Calculated properties

Compound & Case & Functional & Remark & Initial-state oxygen 1s core-electron binding energy minus its mean value in the film without defects [eV] & O 1s BE shift (initial state only, same atom, defective minus pristine) [eV] \\
\hline
InGaZnO4 (amorphous, quench rate = 3 K/ps) & O atom (bonded to 1 In and 2 Ga; 2.71 Å from the defect) at interstitial H (charge -1; as H on metal; nearest metals Zn at 1.5 Å, Ga at 2.5 Å, Ga at 2.7 Å, In at 2.9 Å and Ga at 3.0 Å) & r2SCAN & not checked against measurements; a learned potential made the glass; usually not the lowest form at this charge; includes a lasting rearrangement of the glass; without the cell's charged background, about 0.2 eV higher per unit of positive charge; with the core hole its sign may differ & -0.40 & 0.05 \\